{"formula": "4H-silicon carbide", "sg": "P6_3mc", "case": "Al at an interstitial site (Al_i), 4H, q = +1", "xc": "DFT (PBEsol)", "remark": "from a small supercell, whose images affect the defect strongly", "d(Al–Si) for the 6th nearest Si atom [angstrom]": 2.49, "Al–Si stretching force constant for the 6th nearest Si atom [eV/Å²]": 6.4}